crystal	symmetry	case	method	remark	result
CsB₃S₅	P1	-	HISS+SOC	-	calculated band gap Eg 3.97 eV
KRb3AuICl2	Pm	-	SOGGA	-	electron effective mass 0.73 mₑ
Pb2Sb2O4BrCl	Amm2	-	r2SCAN	-	a 5.481 angstrom; length of lattice vector b 5.667 angstrom; c-axis lattice parameter 12.62 angstrom; mass per unit volume 7.095 g/cm3; average nearest-neighbor distance ⟨dNN⟩ 2.407 angstrom; shortest bond length from Cl to its first coordination sphere 3.166 angstrom
ordered Mg₀.₆Cd₀.₄O	I4/mmm	-	PBEsol	-	average volume per atom 11.1 Å³ per atom
MnFeZn₄ intermetallic	P4/mmm	+0.8% [100] uniaxial strain	PBEsol+DMFT	-	largest local d moment surviving at long times in the paramagnet 3.169 μ_B; maximum equal-time d-shell moment 3.380 μ_B
MgTlBiCl₆ (magnesium thallium bismuth chloride)	P312	(112̄0)-plane biaxial strain: -1.2%	PET-OMat-S (machine-learned potential)	-	strain energy per atom 0.621 meV atom⁻¹; average of the two in-plane principal stresses (tension taken as positive) -0.253 GPa
LiAlS₂O₈	C2/m	-	MS-PBEl	doubtful: it relaxed to a cell whose proportions differ from the given one's by over 8%	formation enthalpy -1.81 eV per atom
ZnHgSeTe	P3m1	+3% biaxial strain parallel to (001), zero out-of-plane strain	HSE06	-	calculated lowest direct band-gap energy E_dir 0.152 eV
WTiZrSnS₈	P1̄	-	r2SCAN+D3(BJ)	-	average volume per atom 21.5 Å³ per atom
Nb2MoZn	P4/mmm	-	PBEsol+DMFT	-	largest local d moment surviving at long times in the paramagnet 0.082 μ_B; maximum equal-time d-shell moment 1.758 μ_B; ratio of the quasiparticle effective mass to the band mass 1.096
α-NaFeO2-type SrHfN₂	-	-	PBEsol	-	frequency of the lowest Γ-point optical mode (negative values denote imaginary frequencies) 101.9 cm^-1
HfTa₃C₂As₂	P3m1	-	OFR2	-	electronic DOS in a window of about ±0.2 eV centered on the Fermi energy 0.246 states/eV per atom